First-principles data

At the r2SCAN+rVV10 level, PtP2S6 (C2) shows an elastic constant (C44) of 5.9 GPa, an elastic constant (C55) of 8.5 GPa, an elastic constant (C66) of 42.1 GPa, an elastic constant (C15) of -0.4 GPa, an elastic constant (C25) of -0.6 GPa and an elastic constant (C35) of 0.1 GPa.
At the r²SCAN level, K₃PaSi₂O₈ (P-3m1, No. 164) shows a hole mass (in the ab plane) of 6.5 m_e and a hole mass (along c) of 14 m_e.
According to r²SCAN, Co4Ir5 (Immm) has a mean Bader basin volume (Co) of 9.9 Å³ and a mean Bader basin volume (Ir) of 15.2 Å³.
According to HSE, Li₂RhF₆ (P4₂/mnm, No. 136) has a sizes of the largest moments within atomic spheres (Rh) of 0.62 μB.
According to r²SCAN, Ti₃TaMn (C2/m, No. 12) has an elastic constant (C11) of 234 GPa, an elastic constant (C12) of 101 GPa, an elastic constant (C13) of 118 GPa, an elastic constant (C22) of 283 GPa, an elastic constant (C23) of 96.2 GPa and an elastic constant (C33) of 235 GPa.
According to r2SCAN+rVV10, C₁₆H₁₃N₃O (Pc, No. 7) has an electron effective mass of 3.40 electron masses.
At the r²SCAN level, Hf₃CSb (Cmcm, No. 63) shows a permittivity at 633 nm (ε1) of 1.2 and a permittivity at 633 nm (ε2) of 17.
At the r²SCAN level, RbMo₆Se₇ (R-3, No. 148) shows a mean Bader basin volume (Rb) of 29.9 Å³, a mean Bader basin volume (Mo) of 14.4 Å³ and a mean Bader basin volume (Se) of 30.9 Å³.
At the r2SCAN + spin-orbit coupling level, Ge₄Te₃S (P2/c, No. 13) shows a valence spin splitting of 0.00 meV, a valence spin splitting coefficient α of 0.00 eV Å, a conduction spin splitting of 0.00 meV and a conduction spin splitting coefficient α of 0.00 eV Å.
At the r²SCAN level, PtS (P4₂/mmc, No. 131) shows a gap slope with pressure of 20.8 meV/GPa, a computed gap slope with log volume of -2.83 eV, a computed least direct gap slope with log volume of -2.83 eV and a hydrostatic bulk modulus of 136 GPa.
At the r2SCAN+rVV10 level, Y₈Si₃Te₃S (R-3m, No. 166) shows a resistivity times mean free path along worst axis of 49.5 ×10⁻¹⁶ Ω m².
At the r2SCAN+rVV10 shifted to the HSE06 gap level, TlMnScSe₃ (Cmcm, No. 63) shows a refractive index at 589 nm (along a) of 3.24, a refractive index at 589 nm (along b) of 3.08 and a refractive index at 589 nm (along c) of 3.35.
At the r2SCAN+U level, MgNi₄O₈ (R-3m, No. 166) shows an elastic constant (C11) of 323 GPa, an elastic constant (C12) of 93.5 GPa, an elastic constant (C13) of 50.8 GPa, an elastic constant (C33) of 136 GPa, an elastic constant (C44) of 46.8 GPa and an elastic constant (C14) of -4.4 GPa.
At the r²SCAN level, La₂Ir₃PdGa₄ (P-4m2, No. 115) shows a states at the Fermi level per eV per atom of its element (La 5d) of 0.69, a states at the Fermi level per eV per atom of its element (La 4f) of 0.10, a states at the Fermi level per eV per atom of its element (Ir 5d) of 0.48, a states at the Fermi level per eV per atom of its element (Pd 4d) of 0.19, a states at the Fermi level per eV per atom of its element (Ga 4s) of 0.060 and a states at the Fermi level per eV per atom of its element (Ga 4p) of 0.46.
According to r2SCAN+rVV10, NpOF₄ (I4/m, No. 87) has an electron density of states mass of 26 m_e, an effective density of conduction states at 300 K of 3.3e+21 per cm³, a distance to the next conduction band of its spin of 0.00 eV and a distance to the next valence band of its spin of 0.00 eV.
According to HSE, C₁₂H₁₅N₅O₃ (P-1, No. 2) has a computed least direct gap of 4.02 eV and a computed band gap with spin-orbit coupling of 3.96 eV.